Simulation summary

trigonal ordered In1.5Al1.5N2As [#156] (-0.75% (0001) biaxial strain) was studied in MACE-MPA-0 (machine-learned potential), where its cell volume per atom equals 17 A^3/atom.